Computed values

At the r2SCAN level, an ordered Sb$_2$Se$_{0.5}$Te$_{2.5}$(100) slab (space group No. 44) (4.3-Å-thick slab) shows a workfunction of 4.11 eV. At the PBEsol level, the (11-20) surface of Pt2CuIn4 (space group R-3m) (10.7 Å film) shows a near-Fermi-level density of states (DOS, window half-width ≈ 0.2 eV) of 0.463 states/eV per atom. According to N12, a Ru$_3$Rh$_2$CoAl$_6$(001) slab (space group No. 71) (12.5-Å-thick slab) has a workfunction of 4.53 eV. At the r2SCAN level, a (10-11)-cut slab of ZrB$_2$ (ca. 13 Å thick, outermost zirconium exchanged for hafnium) shows a workfunction of 4.33 eV. According to LDA, TaWS2Se2 (space group R3m) has a near-Fermi-level density of states (DOS, window half-width ≈ 0.4 eV) of 0.362 states/eV per atom. At the r2SCAN level, a Heusler Rh$_2$NiSn(110) slab (4.3-Å-thick slab) shows a near-Fermi-level density of states (DOS, window half-width ≈ 0.2 eV) of 0.940 states/eV per atom, a spin polarisation near the Fermi level of -59.20 % and a largest on-site spin moment of 1.092 μB. At the r2SCAN level, a (010)-cut slab of ordered Hg$_{0.75}$Zn$_{0.25}$S (with a thickness of about 8 Å, orientation given in the ordered crystal's own axes) shows a conduction band minimum below the vacuum level of 4.59 eV. At the r2SCAN level, selenium on the sulfur site in a sheet of HfS$_2$ (1 out of 24) shows a VBM depth below vacuum of 6.68 eV. According to optB88-vdW, Sr2TaNb4CO8 (space group C2) (far pair) (remark: doubtful: it includes the strain energy of another functional's geometry) has a defect–defect interaction energy (negative if attractive) of -0.135 eV. At the MACE-MPA-0 (machine-learned potential) level, silver on the rhodium site in Y$_3$IrRhPtZn$_3$ (space group No. 143) (1 out of 6) shows a ΔE$_{sub}$ of 1.12 eV. According to r2SCAN, molybdenum on the tantalum site in Ta$_2$O$_5$ (space group No. 65) (dopant: Mo, 12.5%) (remark: doubtful) has a largest on-site spin moment of 0.508 μB. According to rev-vdW-DF2, an ultrathin sheet of ScSCl (space group No. 59) (3L) has a VBM depth below vacuum of 6.89 eV. At the HSE06 level, vanadium on the manganese site in theta-MnN (1 out of 16) (remark: doubtful) shows a total magnetic moment per cell of 2.107 μB. According to HSE06, hafnium on the titanium site (site 1 of 2) in TiAl$_3$ (space group No. 139) (dopant: Hf, 25%) has a near-Fermi-level density of states (DOS, window half-width ≈ 0.4 eV) of 0.265 states/eV per atom. According to PBEsol, the (010) surface of Fe2Pd6Cu (space group Fmmm) (10.9 Å film) has an average nearest-neighbor distance of 2.561 Å, a film thickness (nucleus to nucleus) of 8.902 Å and a minimum nearest-neighbour distance of 2.533 Å. According to HSE06, an InAsO$_4$(100) slab (space group No. 141) (10.3-Å-thick slab) has a calculated lowest direct bandgap of 3.697 eV.